Calculated properties

1. BiSbTe3 (P2/m): DFT (LDA) (remark: doubtful: it includes the strain energy of another functional's geometry) energy of mixing from Bi2Te3 and Sb2Te3 in the R-3m structure 1.838 meV/atom